{"compound": "P2Te3", "space_group": "No. 12", "method": "vdW-DF2", "incompressibility [GPa]": 26}
{"compound": "Pt2HfS2Se4", "space_group": "No. 156", "system": "-2.4% biaxial strain in the (0001) plane", "method": "HSE06+D3", "calculated E_gap [eV]": 0.95}